Simulation summary

Ge migration by the vacancy mechanism in ZrC (Fm-3m) (on C's site, paired with a vacancy of C) was studied in optB86b-vdW on r2SCAN geometries (remark: the same calculation in r2SCAN missed its lab check), where its extrinsic diffusion activation energy (fixed vacancy concentration) equals 2.96 eV. Within r²SCAN, the F$_\text{i}$–Ca$_\text{Ga}$ complex in wurtzite gallium nitride (charge -1, C1 symmetry, local vibrational mode: the 6th highest of 9, in a phonon gap) (remark: its lab check passed, but had no case like this) is found to have a harmonic wavenumber shift Δν for ¹⁵N-for-¹⁴N substitution at one nitrogen atom 2.27 Å from the defect's fluorine of -9.6 cm-1.